## LaV0.75Fe0.25O3 (space group #14), random solid solution
HSE06 results
calculated bandgap: 1.9 eV